Computed values

RPBE predicts that Sigma-3 (111)[11̄0] symmetric tilt grain boundary in face-centred cubic Rh (remark: not checked against measurements) has an ideal work of separation of 3.56 J/m2.

PBEsol (partly with r2SCAN force constants) + T-matrix predicts that an Al_B center in zinc-blende BP (neutral charge state) (remark: not checked against measurements) has a phonon frequency at the scattering resonance of 5.5 THz.